Calculated properties

r²SCAN+rVV10 gives TaSiTe in P4/nmm, no. 129 a total DOS at the Fermi energy calculated with SOC of 0.39 per eV per atom.

r²SCAN predicts that LaIrGa4 in Cmcm has a total DOS at the Fermi energy calculated with SOC of 0.32 per eV per atom.

r²SCAN predicts that Ti4NbBi4 in I4/m has a total DOS at the Fermi energy calculated with SOC of 0.65 per eV per atom.

r²SCAN predicts that CaMgPt$_2$P$_2$ in Pmc2$_1$, no. 26 has a total DOS at the Fermi energy calculated with SOC of 0.17 per eV per atom and a cohesive energy including spin-orbit coupling of 4.54 eV/atom.

r²SCAN predicts that CsLiAm$_2$O$_4$ in Cmcm, no. 63 has a total DOS at the Fermi energy calculated with SOC of 0.29 per eV per atom.

r²SCAN predicts that Hf$_2$NiAg$_3$ in P4mm, no. 99 has a total DOS at the Fermi energy calculated with SOC of 0.24 per eV per atom.

r²SCAN predicts that CaPd9Sn2 in P4/mmm has a total DOS at the Fermi energy calculated with SOC of 0.48 per eV per atom.

r²SCAN gives ZrTaRh$_2$ in Amm2, no. 38 a total DOS at the Fermi energy calculated with SOC of 0.69 per eV per atom and a cohesive energy including spin-orbit coupling of 6.56 eV/atom.

r²SCAN predicts that CaNiPtGe$_2$ in I$\bar{4}$m2, no. 119 has a total DOS at the Fermi energy calculated with SOC of 0.58 per eV per atom.

r²SCAN gives Pd$_3$Pt$_2$Sb in Cmmm, no. 65 a total DOS at the Fermi energy calculated with SOC of 0.61 per eV per atom.

r²SCAN predicts that Mg$_2$Au$_6$Al in P4$_2$/mnm, no. 136 has a total DOS at the Fermi energy calculated with SOC of 0.20 per eV per atom.

r²SCAN+rVV10 gives BaCuTe2 in P4/nmm a total DOS at the Fermi energy calculated with SOC of 0.19 per eV per atom.

r²SCAN predicts that CrRh$_2$Ir in Amm2, no. 38 has a total DOS at the Fermi energy calculated with SOC of 0.95 per eV per atom and a cohesive energy including spin-orbit coupling of 5.26 eV/atom.

r²SCAN gives Zr2Ir3Si5 in Ibam a total DOS at the Fermi energy calculated with SOC of 0.24 per eV per atom and a cohesive energy including spin-orbit coupling of 6.25 eV/atom.

r²SCAN+rVV10 predicts that Na$_2$BaAg$_2$Sb$_2$ in R$\bar{3}$m, no. 166 has a total DOS at the Fermi energy calculated with SOC of 0.012 per eV per atom.

r²SCAN predicts that LaPtGa$_2$ in Cmcm, no. 63 has a total DOS at the Fermi energy calculated with SOC of 0.60 per eV per atom.

r²SCAN gives Au$_4$InSn$_2$Sb in I4/mmm, no. 139 a total DOS at the Fermi energy calculated with SOC of 0.39 per eV per atom.

r²SCAN predicts that AgGa$_5$Bi in P4/mmm, no. 123 has a total DOS at the Fermi energy calculated with SOC of 0.33 per eV per atom.

r²SCAN gives Mg2Pd9Te in P4/mmm a total DOS at the Fermi energy calculated with SOC of 0.84 per eV per atom.

r²SCAN predicts that Sr2AuZn7 in P-4m2 has a total DOS at the Fermi energy calculated with SOC of 0.52 per eV per atom.

r²SCAN predicts that Ca$_2$MnAu$_4$Ga$_3$ in P$\bar{4}$m2, no. 115 has a total DOS at the Fermi energy calculated with SOC of 0.42 per eV per atom.

r²SCAN gives CaScAuSn in F-43m a total DOS at the Fermi energy calculated with SOC of 0.45 per eV per atom.

r²SCAN predicts that Sc2Au3Zn in P-3m1 has a total DOS at the Fermi energy calculated with SOC of 0.46 per eV per atom.

r²SCAN predicts that Mg$_8$Ir$_4$B in Fd$\bar{3}$m, no. 227 has a total DOS at the Fermi energy calculated with SOC of 0.38 per eV per atom and a cohesive energy including spin-orbit coupling of 3.89 eV/atom.